Computed values

Calculations on the (010) surface of TiNbSi4 (Amm2) (5.3 Å film) with DFT-PBE yield a specific surface energy of 1.93 J m-2.

Calculations on a (010)-oriented surface of PtNiGeSi (P2₁/m) (slab thickness = 7.2 Å) with DFT-r2SCAN yield a work function of 4.81 eV.

With SCAN, we obtain for ordered Ca₀.₅Sr₀.₅F₂ (R3̄m) a theoretical widest DOS gap near the Fermi level E_F of 7.546 eV and a theoretical gap between the highest occupied and lowest unoccupied levels of 7.546 eV.

Calculations on Te_{As} (next to 1 Be and 3 Ge) in BeGeAs₂ (R3m) (1-in-14 replacement) with DFT (LDA) yield an a of 3.817 Å, a c lattice constant of 18.65 Å, a mean dopant-site bond length (CN = 4) of 2.610 Å and a relative change in mean atomic volume of 2.283 %.

With DFT-r2SCAN, we obtain for LuScTaNbO₈ (P2) a theoretical band gap of 4.16 eV.

Calculations on a (010)-oriented surface of ordered GeS₀.₂Te₀.₈ (Cm) (slab thickness = 8.1 Å) with DFT (LDA) yield an ionization energy of 4.85 eV.

Calculations on a slab model of the (010) surface of NbMn intermetallic (~11 Å thick ({110} of the parent cubic lattice), outermost Mn replaced by Ti) with DFT-PBE yield a density of states N(E) averaged over approximately E_F ± 0.2 eV of 1.085 states/eV per atom.

Calculations on Ge_{Si} in willemite-II trisilicon tetranitride (1-in-12 replacement) with DFT-PBEsol yield an energy of substitution of 2.38 eV.